DFT results

unsupported (0001) nanosheet of 7 cation layers taken from the wurtzite polymorph of AlN (P6_3mc), 2×2 cell, with 3 × (OH⁻ added on the positive face and H⁺ added on the negative face), doped with 1 In for Al per 33 Å² cell, dopants in the outermost cation layer at the polarization's positive face by r2SCAN+rVV10 (remark: not checked against measurements) → average effective coordination number (ECN) of indium atoms 5.1, mean indium bond length ⟨d⟩ 2.197 angstrom, average net Bader charge per In atom 1.77 e, avg. bond-vector change (far from dopants) 0.00 angstrom